[r2SCAN ΔSCF on r2SCAN+rVV10 geometries] OH-terminated amorphous HfO₂ (6.7 OH nm⁻²), surface Hf atom (bonded to 6 O, and to N of the adsorbate; 3.3 Å below the adsorbate-free surface's top heavy atom) beside intact adsorbed 1,2,4-triazole, adsorbed at an areal density of 0.84/nm² (remark: its lab check passed, but had no case like this; one small patch, and a learned potential made the glass; less sure for a transition metal in a compound): Hf 4f7/2 chemical shift referenced to the substrate's own Hf 4f7/2 line = 0.29 eV, Hf 4f7/2 CLS in the initial-state approximation, relative to the substrate peak = 0.20 eV, relaxation contribution to the Hf 4f7/2 chemical shift with respect to the substrate peak = 0.09 eV